crystal, symmetry, functional, remark, E_f [eV/atom]
Ag2BaInSn, I-4m2, r2SCAN, -, -0.35
ordered K0.5Na0.5TlBr2, P2/m, WC, doubtful: it includes the strain energy of another functional's geometry, -1.29
HfN6Ta5, P-6m2, r2SCAN, -, -1.33
Ba4CuO6Zn, C2/m, r2SCAN, -, -2.26
strontium disulfide (SrS2), Immm, N12, -, -1.22
BiHfTi2, P4/mmm, PET-OMat-S (machine-learned potential), -, -0.09
MgZn2SSe2, I-4m2, r2SCAN, -, -1.07
ordered Zr0.5Ti0.5Ni2Si2, Cmmm, AM05, -, -0.82